Crystal; Space group; Case; Functional; Remark; Result
atomic Nb on a single SnS2 sheet (1T polytype, isolated adatom); -; -; r²SCAN+rVV10; -; "shortest distance to an S atom at the transition state of the lowest-barrier hop 2.28 Å; adatom height at the transition state of the easiest hop, relative to the clean surface's outermost atom 0.01 Å; Bader charge at the saddle point of the lowest-barrier hop 1.43 e; abs(μ_spin) on the adatom (Hirshfeld, easiest-hop saddle) 0.75 μB"
[NiF(H2O)5]2+ (solvent: water); -; octahedral, S = 1/2; ωB97M-V/SMD//B3LYP-D4 with 12 explicit outer waters; a species may have a lower form; total outer-water charge (IAO) 0.76 e
β-Si3N4 (0001) surface without adsorbates; -; "C atom (bonded to N and 3 C; C-N 1.50 Å, C-C 1.53 Å) of intact adsorbed W(NtBu)2(NMe2)2, θ = 0.67 nm⁻²"; PBEsol ΔSCF on r²SCAN+rVV10 geometries; "its lab check passed, but had no case like this; the surface is metastable, as it has a lower form; partly dissociated, with a bond stretched by over 18%"; C 1s BE (vs. E_vac of the adsorbate-free surface, one-point calibration to experiment) 291.54 eV
N on Si's site near the interface of SiO2 on Si(001) (model 2); -; in the amorphous SiO2, 0.8 Å away from interface 1; TASK; "one site in one model; one charge is only metastable; includes a wider rearrangement of the stack; the same calculation in HSE06 missed its lab check"; ε(0/-1) − E_VBM, Si -0.13 eV
SiH4* + I* → SiH3* + HI* over Mo(110) at an I precoverage of 6.2 per nm²; -; slab area 1.12 × 10⁻¹⁴ cm² per cell; rev-vdW-DF2; "not checked against measurements; the layer rearranges into a higher form than its reference, and a lower one may exist; it may split as it lands; an adsorbed state may be short-lived"; reaction energy for separately adsorbed reactants and products 1.08 eV
(Sc, Mo)-codoped t-ZrO2 (P42/nmc) with dopants on 12.5% and 6.25% of cation sites, respectively; -; σ = 0, single SQS configuration, Zr26Sc4Mo2O64; HSE06; the same calculation in r2SCAN+rVV10 missed its lab check; "εr^S (static, mean) 38.6; smallest principal static relative permittivity, strain-clamped 22.6; middle eigenvalue of the static dielectric tensor at fixed strain 43.1; largest principal static εr at constant strain 50.0"
HfO2 on InAs(001) with In termination; -; "O atom (bonded to 1 Si at 1.68 Å and 2 Hf at 2.15 to 2.40 Å; bonded to the added Si; 1.3 Å into the amorphous HfO2 from the interface) at an In dangling bond (backed by two As and one O) with Si in place of the In (charge +1; spin moment 1 μB; 0.1 Å into the InAs from the interface) in a stack"; HSE06 ΔSCF; "atoms' shifts narrowly missed their lab check; one small model of the interface; the mean of any spin-split line"; EB − ⟨EB⟩ for O 1s (average taken inside the amorphous HfO2 without the defect) 0.65 eV
B4 zinc monoxide; -; Pb(Zn) defect, zero net charge; HSE06; -; "on-site force constant of Pb along the softest direction 11.6 eV/Å²; intermediate principal on-site spring constant k_mid of lead 12.2 eV/Å²; on-site IFC of Pb (stiffest axis) 12.2 eV/Å²"
OH⁻-mediated Ga–N bond scission in the GaN model cluster GaCl2(H2O)-NHGa(OH)2(H2O) in water; -; 3 extra explicit H2O, [etchant] = 1 M, hydrolysis pathway; ωB97M-V/SMD//B3LYP-D4; "this method missed its lab check; the change with temperature is unreliable; the metal has fewer neighbors than in many solids, so may react far more easily than its film; the metal may hold too few waters; ωB97M-V's barriers on metals are below measured ones; forms with a further bridge, which can be much lower, were left out"; "ΔG‡(80 °C, largest rise from reactants or any earlier minimum) 60.0 kJ/mol; base-10 logarithm of the per-bond Eyring rate in s⁻¹ at 80 °C and an etchant concentration of 1 mol L⁻¹ 4.0"
HfO2 on (001) silicon; -; "Si atom (bonded to 1 Cl at 2.14 Å and 3 Si at 2.31 to 2.41 Å; bonded to the added Cl; 1.0 Å into the Si from the interface) at a Si dangling bond (backed by three Si) with added Cl (charge 0; at the interface) in a stack"; PBEsol ΔSCF on HSE06 geometries; "atoms' shifts narrowly missed their lab check; one small model of the interface; the frozen core made Si's shifts 12% too large in test molecules"; "Si 2p CLS vs. the same atom with the defect absent 0.41 eV; initial-state component of the Si 2p CLS vs. the same atom in the defect-free cell 0.40 eV; final-state component of the Si 2p CLS vs. the same atom in the defect-free cell 0.01 eV"
pristine rutile GeO2(110) after substitution of 2 Br for each of 2.8 O/nm²; -; reaction O(surface) + 2 HBr(g) → 2 Br(surface) + H2O(g), periodic surface cell, 1.07 nm² in area; rev-vdW-DF2//r²SCAN+rVV10; "not checked against measurements; sensitive to the slab's thickness"; "cumulative average reaction energy up to this coverage, starting from zero -0.94 eV; interval-averaged reaction energy (coverage from 1.9/nm² to the current coverage) -0.53 eV"
product complex for the gas-phase ligand-exchange reaction GaF3 + SiCl4 → GaClF2 + SiCl3F; -; total electron spin 0; PW6B95-D3(BJ)//ωB97X-D3(BJ); not checked against measurements; enthalpy change from the free reactants at 298 K -119.9 kJ/mol
AlN(10-10) slab whose top Al atoms each carry one NH2 and whose top N atoms each carry one H; -; reaction N-H* + AlH3(NEtMe2) → N-AlH2(NEtMe2)* + H2 (first ligand exchange), simulation box cross-sectional area: 0.93 nm2; r²SCAN+rVV10; -; "hydrogen-hydrogen distance at the transition state for the bond the reaction forms 0.97 Å; TS bond length of the new Al-N bond 2.03 Å; TS bond length of the scissile N-H bond 1.38 Å; TS bond length of the scissile Al-H bond 1.86 Å; lower limit on νi of the TS imaginary mode 711 cm-1"
reaction Rh(CH2CHCH2)(CO)2* → Rh(CH2CHCH2)(CO)* + CO* on Si-terminated MnP-type RhSi(011) (axes b < a < c) precovered with 3.8 N(CH3)2 per nm²; -; slab area 1.58 × 10⁻¹⁴ cm² per cell; rev-vdW-DF2; this method missed its lab check on clean surfaces' barriers; "activation barrier relative to the adsorbed reactant 0.84 eV; saddle-point energy with respect to the gaseous reactant -1.30 eV"
GaF3(01-12) at its fivefold site; -; reaction Ga* + F* + CH3SH(g) → Ga(SCH3)* + HF(g) at a top Ga atom (originally bonded to 5 F), 2.01 nm² cell; r²SCAN+rVV10; not checked against measurements; reaction energy of ligand uptake -0.27 eV
hydroxylated (-111) face of monoclinic-phase HfO2 with singly coordinated OH at 2.3 nm⁻² and bridging OH at 2.3 nm⁻²; -; band of the antisymmetric Hf-O stretch of O bonded to four Hf (one mode per cell) at the reacting site before the step O-H* + O-Hf(OH)3* → (O)2Hf(OH)2* + H2O (earlier: HfCl4 binds at O-H and loses Cl as HCl, then H2O replaces the grafted group's Cl with OH, releasing HCl (three times)), computational cell 1.3 nm² in area; rev-vdW-DF2; "such values missed their lab check in r2SCAN+rVV10; less sure, as it couples to atoms that were held"; vibrational frequency in the harmonic approximation 521 cm-1
Al(hfac)(CH3)2 adsorbed on Al/Cu-terminated η2-CuAl(001) (axes b < c < a); -; hfac: hexafluoroacetylacetonate; detailed balance with unit sticking on rev-vdW-DF2; this method missed its lab check on binding energies; "base-10 logarithm of the desorption rate constant in s⁻¹ at 200 °C -9.0; base-10 logarithm of the desorption rate constant in s⁻¹ at 300 °C -3.9; base-10 logarithm of the desorption rate constant in s⁻¹ at 400 °C -0.4"
near-interfacial V_O defect with one N atom added, a-Al2O3 on a-InGaZnO4; -; in the amorphous InGaZnO4, 0.7 Å away from interface 2; HSE06; "one site in one model; a lower structure may be missing; the passivant doesn't stay bonded at the defect; includes a wider rearrangement of the stack; an unsure charge correction; its depth differs with its charge; not checked against measurements"; "energy of reaction for passivation, atoms referenced to N2 molecules, Fermi energy at midgap of a-InGaZnO4 (negative = exothermic) 0.97 eV; E_reaction (passivation by NH3, −3/2 H2) at EF = E_midgap of a-InGaZnO4, negative for exothermic 2.08 eV"
perovskite polymorph of NaTaO3; -; film orientation (110), biaxial strain -2%, space group Pnma (No. 62), pseudocubic frame with a ≤ b, single domain, temperature 0 K, constant strain; LDA; "the same calculation in r2SCAN+rVV10 missed its lab check; the soft mode is very sensitive to the pseudopotentials"; "relative permittivity normal to the film between −1 and +1 MV/cm 124; induced polarization along the film normal at E = 1 MV/cm 10.90 μC/cm2; electrostatic energy density stored at 1 MV/cm along the film normal 5.19 J/cm³"
amorphous In-Zn-O with In:Zn = 2:1; -; "O atom (bonded to 2 In and 2 Zn; 2.73 Å from the defect) at interstitial H (charge +1; as a hydroxyl; nearest metals In at 2.6 Å, In at 2.7 Å, In at 2.8 Å, In at 2.9 Å and In at 3.0 Å)"; r2SCAN; "such values missed their lab check; a learned potential made the glass"; "oxygen-17 quadrupolar coupling C_Q -2.05 MHz; EFG tensor asymmetry 0.39"
a C dangling bond (backed by three Si, a C adatom over a second-layer C) with added F near the interface of nitrided SiO2 on the polar faces of 4H-SiC; -; 0.4 Å into the amorphous SiO2 from interface 1, the Si face, (0001), of 4H-SiC against nitrided SiO2; HISS; "one site in one model; a lower structure may be missing; the same calculation in HSE06 missed its lab check"; trap energy ET − EV for the +2/0 transition, with EV of 4H-SiC 0.26 eV
near-interfacial V_O defect with one N atom added, a-Al2O3 on a-InGaZn4O7; -; in the amorphous InGaZn4O7, 2.2 Å away from interface 1; HSE06; "one site in one model; a lower structure may be missing; the defect moves or rebonds away from this site; includes a wider rearrangement of the stack; not checked against measurements"; "energy released on binding a free N atom, with the Fermi level at the valence-band maximum of amorphous InGaZn4O7 7.16 eV; binding energy Eb referenced to an isolated N atom, positive for a bound state, for the Fermi level at the middle of the amorphous InGaZn4O7 band gap 3.54 eV"
reaction Ti(N(CH3)2)2(NH)Cl* → Ti(N(CH3)2)2(HCl)N* on N/Ti-terminated TiN(100); -; -; rev-vdW-DF2; this method puts whole depositions too far uphill; reaction energy for separately adsorbed reactants and products 2.62 eV
the reaction SiH3N(CH3)2* → SiH2N(CH3)2* + H* on Si-terminated Mo3Si(110) precovered with 3.0 CO per nm²; -; 1.35 nm² cell; r²SCAN+rVV10//rev-vdW-DF2; the same calculation in rev-vdW-DF2 missed its lab check on clean surfaces' barriers; "activation barrier relative to the adsorbed reactant 0.17 eV; saddle-point energy with respect to the gaseous reactant -2.32 eV; ΔΔE_TS (covered − clean, each vs. gas phase) -0.02 eV"
gas-phase dissociative electron attachment e⁻ + Co(CO)2(NO)(NCMe) → Co(CO)(NO)(NCMe)⁻ (rearranged) + CO; -; NCMe: acetonitrile; PBE0-D3(BJ)//ωB97X-D3(BJ); "not checked against measurements; the double hybrid and the other functionals disagree"; thermochemical threshold at 0 K 0.21 eV
the aqueous oxidation of the Si-C bond of Si(OH)2F-CH3 (a cluster model of a low-k organosilicate) by H2SO5; -; 3 further explicit waters, etchant at 1 mol/L, its parts already together, multistep oxidation; LC-ωPBE-D3(BJ)/SMD//B3LYP-D4; "this method missed its lab check; the change with temperature is unreliable"; "log10(k_Eyring/s⁻¹) per bond at 80 °C with 1 mol/L pre-associated etchant -13.5; log10(k_Eyring/s⁻¹) per bond at 130 °C with 1 mol/L pre-associated etchant -11.4"
amorphous Ga-Zn oxide (Ga:Zn = 1:5); -; "Zn atom (bonded to 4 O; 3.83 Å from the defect) at an O vacancy (charge +2; the missing O was bonded to 1 Ga and 2 Zn; nearest metals Zn at 2.2 Å, Zn at 2.3 Å, Ga at 2.7 Å, Ga at 3.1 Å and Zn at 3.3 Å)"; HSE06 on r²SCAN geometries; "such values missed their lab check; a learned potential made the glass; includes a lasting rearrangement of the glass"; ⁶⁷Zn C_Q 23.7 MHz
iridium (100) surface, bare before adsorption, with 13.6 × 10¹⁴ N atoms/cm² adsorbed; -; removal of one surface atom as Ir(g), periodic surface cell, 1.18 nm² in area; RPBE//r²SCAN+rVV10; "not checked against measurements; a rebuilt layer, which a real surface needn't reach; an upper bound"; removal energy at the easiest site found, with any ligands taken from the surface 7.18 eV
Si2N2O in non-crystalline form; -; reaction Si-N + CH3OH → Si-OCH3 + H-N of one molecule with one Si-N bond, one site chosen for a low TS energy: bond length 1.73 Å, Si under attack bound to 1 O and 3 N, departing N bound to 3 Si at 93° and 156° from the bond; r²SCAN on r²SCAN+rVV10 geometries; "the same calculation in r2SCAN+rVV10 missed its lab check on reaction energies; a learned potential made the glass; the attacked bond doesn't fully break"; reaction energy relative to the gas-phase molecule and the pristine glass (negative = exothermic) 0.50 eV
initially bare Si0.5Ge0.5(100), with buckled dimers (p(2×2)), after adsorbing 19.6 O per nm²; -; removal of one surface atom as GeO(g), 1.23 nm² cell; rev-vdW-DF2//r²SCAN+rVV10; "not checked against measurements; a rebuilt layer, which a real surface needn't reach; an upper bound; one random arrangement of the alloy"; removal energy at the easiest site found, with any ligands taken from the surface 3.38 eV
gaseous methanesulfonic acid (MeSO3H); -; O atom (bonded to H and S), molecule in vacuo; CCSD(T) with a fixed core hole on r²SCAN+rVV10 geometries; -; O 1s BE shift from O with 2 bonded H neighbors in H2O vapor 0.54 eV
Ti2CN; I41/amd; vacancy-mediated Sc diffusion, ordered compound, not a random alloy, X_Ti–V_Ti pair (X = migrating atom); r2SCAN; not checked against measurements; vacancy–solute binding energy, positive for attraction 0.00 eV